First-principles data

Crystal	Space group	System	Method	Result
GaNb₅C₂ (001) surface	Immm	-	DFT (r2SCAN)	surface energy γ 2.0 J m-2
Ti₂MnF₉	Cc	-	r2SCAN+U	ρ 3.18 g cm⁻³; energy relative to the most stable decomposition products 22 meV/atom
BeSiAsP	Cc	-	DFT (r2SCAN)	G-modulus 70 GPa; tensile modulus 168 GPa
chalcopyrite CuGaTe2	I-42d	temperature: 300, mass of: Te, mass: 32.1	Boltzmann equation in the hybrid HSE06, with Te's mass set to 32.1	wave-like tunneling fraction of κ_L at 300 K from the HSE06 Boltzmann transport equation with one element's atomic mass altered 1.28 %; 4ph share of the total scattering rate of heat-carrying phonons at 300 K (HSE06 phonon BTE, mass substitution on one element) 15.2 %; κ_L-weighted median phonon MFP at 300 K (HSE06 BTE, one element's atomic mass modified) 287.0 nm; lattice thermal conductivity along the a axis at 300 K from the Boltzmann transport equation using HSE06, with the mass of one element altered 11.25 W m⁻¹ K⁻¹; κ_L along b at 300 K (BTE, HSE06, one element's mass modified) 11.25 W m⁻¹ K⁻¹; κ_lat,c (300 K, BTE, HSE06, mass substitution on one element) 12.01 W m⁻¹ K⁻¹
Be2GeSiP4	I-4	-	Meep, on r2SCAN with the gap of HSE06	polarization extinction ratio (PER) of the wire grid at 193 nm 24.7 dB; wire-grid polarizer transmittance at 193 nm 40 %
Cr₃Ta₂Si	P6₃/mmc	-	Ziman's formula (on r2SCAN's electron-phonon coupling, with PBEsol's spin-orbit correction)	d ln ρ_e-ph/dT at T = 300 K (r2SCAN, SOC-corrected where applicable) 0.403 % per K
ZnLuPO	R-3m	-	DFT (r2SCAN)	ρ 7.54 g cm⁻³; energy relative to the most stable decomposition products -9 meV/atom; E_coh per atom 5.01 eV/atom
Ca3Ga4O9	Cmm2	-	r2SCAN, of the electrons alone, at long wavelengths	refractive index anisotropy (Δn) 0.002; index of refraction (n) 1.813